Simulation summary

Ni3Si (Pm-3m), nickel antisite on the silicon site by r2SCAN + dilute-defect thermodynamics (remark: not checked against measurements; it's magnetic in only some functionals) => effective formation energy at low temperature (stoichiometric crystal) 1.05 eV
PtAl (P2_13), aluminum self-interstitial by PBEsol + dilute-defect thermodynamics (remark: not checked against measurements; a host atom left its site as it relaxed; may not be converged with the cell's size) => effective formation energy at low temperature (stoichiometric crystal) 4.79 eV
Zr2Si (I4/mcm), silicon self-interstitial by PBEsol + dilute-defect thermodynamics (remark: not checked against measurements) => effective formation energy at low temperature (stoichiometric crystal) 4.07 eV
RhSi (P213), Rh on Si's site by r2SCAN + dilute-defect thermodynamics (remark: not checked against measurements) => effective formation energy at low temperature (stoichiometric crystal) 2.13 eV
TaSi2 (P6_222), silicon-site vacancy by PBEsol + dilute-defect thermodynamics (remark: not checked against measurements) => effective formation energy at low temperature (stoichiometric crystal) 2.05 eV
Cu2Al3 (P-3m1), Al vacancy, the 2d Al site by RPBE + dilute-defect thermodynamics (remark: not checked against measurements; defects are too plentiful for the dilute model) => effective formation energy at low temperature (stoichiometric crystal) 0.67 eV
YSi (Cmcm), silicon-site vacancy by RPBE + dilute-defect thermodynamics (remark: not checked against measurements; it's magnetic in only some functionals) => effective formation energy at low temperature (stoichiometric crystal) 1.93 eV
Al6Re (Cmcm), rhenium-site vacancy by RPBE + dilute-defect thermodynamics (remark: not checked against measurements) => effective formation energy at low temperature (stoichiometric crystal) 1.08 eV
Al8Mo3 (C2/m), Mo vacancy, the 2a Mo site, cell with β = 101° by PBEsol + dilute-defect thermodynamics (remark: not checked against measurements) => effective formation energy at low temperature (stoichiometric crystal) 1.63 eV
MoSi2 (I4/mmm), molybdenum self-interstitial by RPBE + dilute-defect thermodynamics (remark: not checked against measurements; a host atom left its site as it relaxed; may not be converged with the cell's size) => effective formation energy at low temperature (stoichiometric crystal) 8.31 eV
Mo5Si3 (I4/mcm), molybdenum antisite on the silicon site, the 8h Si site by r2SCAN + dilute-defect thermodynamics (remark: not checked against measurements) => effective formation energy at low temperature (stoichiometric crystal) 1.14 eV
HfSi2 (Cmcm), Hf vacancy by RPBE + dilute-defect thermodynamics (remark: not checked against measurements) => effective formation energy at low temperature (stoichiometric crystal) 0.57 eV
Rh2Si (Pnma), Si vacancy by PBEsol + dilute-defect thermodynamics (remark: not checked against measurements) => effective formation energy at low temperature (stoichiometric crystal) 1.76 eV
Ni2Si (Pnma), nickel self-interstitial by r2SCAN + dilute-defect thermodynamics (remark: not checked against measurements; a host atom left its site as it relaxed; may depend on the cell's size) => effective formation energy at low temperature (stoichiometric crystal) 3.43 eV
PdSi (Pnma), silicon-site vacancy by PBEsol + dilute-defect thermodynamics (remark: not checked against measurements) => effective formation energy at low temperature (stoichiometric crystal) 0.95 eV
Zr4Al3 (P6/mmm), Zr vacancy, the 2d Zr site by RPBE + dilute-defect thermodynamics (remark: not checked against measurements) => effective formation energy at low temperature (stoichiometric crystal) 3.40 eV
PtAl2 (Fm-3m), platinum-site vacancy by r2SCAN + dilute-defect thermodynamics (remark: not checked against measurements) => effective formation energy at low temperature (stoichiometric crystal) 1.86 eV
CaSi (Cmcm), off-center Si on the Ca site by r2SCAN + dilute-defect thermodynamics (remark: not checked against measurements) => effective formation energy at low temperature (stoichiometric crystal) 2.33 eV
Os2Al3 (I4/mmm), aluminum self-interstitial by r2SCAN + dilute-defect thermodynamics (remark: not checked against measurements; a host atom left its site as it relaxed) => effective formation energy at low temperature (stoichiometric crystal) 5.37 eV
CuAl (C2/m), copper self-interstitial, unit cell angle β = 125° by r2SCAN + dilute-defect thermodynamics (remark: not checked against measurements) => effective formation energy at low temperature (stoichiometric crystal) 0.50 eV
Al5Mo (R-3c), molybdenum antisite on the aluminum site, Al 12c site by r2SCAN + dilute-defect thermodynamics (remark: not checked against measurements) => effective formation energy at low temperature (stoichiometric crystal) 2.32 eV
Cu3Al (Pmmn), aluminum antisite on the copper site, 2b Wyckoff site of Cu, a shorter than b by r2SCAN + dilute-defect thermodynamics (remark: not checked against measurements) => effective formation energy at low temperature (stoichiometric crystal) 0.40 eV
CaSi2 (R-3m), silicon-site vacancy, Wyckoff 6c site of Si, shortest interatomic distance 2.38 Å (to Si) by RPBE + dilute-defect thermodynamics (remark: not checked against measurements) => effective formation energy at low temperature (stoichiometric crystal) 0.75 eV
Al3Lu (Pm-3m), aluminum-site vacancy by r2SCAN + dilute-defect thermodynamics (remark: not checked against measurements) => effective formation energy at low temperature (stoichiometric crystal) 1.29 eV